Computed values

compound & space group & functional & energy of formation [eV per atom] \\
\hline
Y$_2$Si$_4$CN$_6$ & P2$_1$/c & r2SCAN & -1.4 \\